We ran HSE06 ΔSCF on r2SCAN+rVV10 geometries on a C atom (in C4H10O3P; bonded to 3 H and C) of reacted BuPO3H2 (split into C4H10O3P (on Hf) and H (on O)) on OH-terminated m-HfO2(-111) (terminal OH: 2.3 nm⁻², bridging OH: 2.3 nm⁻²) (coverage 0.76 per nm²) (remark: its lab check passed, but had no case like this; other products may be lower) and found that its C 1s BE (vs. E_vac of the adsorbate-free surface, one-point calibration to experiment) is 290.40 eV.
When the gas-phase dissociative ionization e⁻ + AlH3(C2H4) → AlH3⁺ + C2H4 + 2 e⁻ is calculated with r2SCAN-D4//ωB97X-D3(BJ) (remark: not checked against measurements), the thermochemical onset at 0 K is 10.67 eV.
We ran r2SCAN-D4//ωB97X-D3(BJ) on dissociative ionization of gaseous CCl4 into CCl3 + Cl⁺ + 2 e⁻ by electron impact and found that its thermochemical onset at 0 K is 15.73 eV.
We ran scalar-relativistic PBE0 on a pair of neutral Se and Tl atoms in vacuum (lowest electronic state found, relative to the separate atoms) (remark: not checked against measurements) and found that its interatomic potential at 0.35 Å is 9443.6 eV, its interatomic potential at 0.4 Å is 6521.3 eV, its interatomic potential at 0.45 Å is 4605.9 eV, its interatomic potential at 0.5 Å is 3280.1 eV, its interatomic potential at 0.6 Å is 1749.6 eV and its interatomic potential at 0.7 Å is 1011.1 eV.
We ran transition-state theory on PBE0-D3(BJ) on the gas-phase reaction Hf(OMe)4 + H2O → Hf(OH)(OMe)3 + MeOH (remark: not checked against measurements; the saddle lies below the separated products; the reactants first form a complex; the barrier from the reactants' complex may be much higher) and found that its log10 of the reaction frequency per molecule (s⁻¹) in 100 Pa of co-reactant at 200 °C is 4.0, its log10 of the reaction frequency per molecule (s⁻¹) in 100 Pa of co-reactant at 300 °C is 3.9 and its log10 of the reaction frequency per molecule (s⁻¹) in 100 Pa of co-reactant at 400 °C is 3.9.
When a Zn atom (bonded to 4 O; 3.80 Å from the defect) at interstitial H (charge -1; as H on metal; nearest metals In at 1.7 Å, Zn at 3.2 Å, Ga at 3.4 Å, Ga at 3.7 Å and Zn at 3.8 Å) in a-InGaZnO4 at a low density of 4.75 g/cm³ is calculated with r2SCAN (remark: such values missed their lab check; a learned potential made the glass; usually not the lowest form at this charge; the sign means little, as η is near 1), the ⁶⁷Zn quadrupolar coupling constant C_Q is -17.8 MHz and the asymmetry ηQ of the quadrupole coupling tensor is 0.95.
We ran r2SCAN-D4//ωB97X-D3(BJ) on the gas-phase dissociative ionization e⁻ + NEtMe → MeN=CH2 + CH3⁺ + 2 e⁻ (parent molecule: ethylmethylaminyl radical) (remark: not checked against measurements) and found that its thermochemical onset at 0 K is 11.21 eV.
When the CsCl-type NiAl(110) / CsCl-type RhAl(110) junction (listed from the bottom up, strained by up to 2%, close-packed rows parallel) is calculated with r2SCAN (remark: an idealized interface), the interlayer spacing (between the lower NiAl and the upper RhAl) is 2.07 Å, the shortest Al-Al distance (between the lower NiAl and the upper RhAl) is 2.93 Å, the minimum distance between Al in the bottom NiAl layer and Rh in the top RhAl layer is 2.58 Å, the minimum distance between Ni in the bottom NiAl layer and Al in the top RhAl layer is 2.48 Å and the minimum distance between Ni in the bottom NiAl layer and Rh in the top RhAl layer is 2.91 Å.